First-principles data

CrTcF₈ (C2/c) by a study of an altermagnet's splitting in HSE06 (with r2SCAN's k-mesh correction) → mean AM spin splitting at the HSE06 level 0.029 eV
ZrMnPO (P4/nmm) by r2SCAN+rVV10 → density 6.06 g/cc, formation energy ΔEcp relative to the most competing phases 134 meV atom⁻¹, E_coh 5.87 eV per atom, N(EF) 0.21 per eV per atom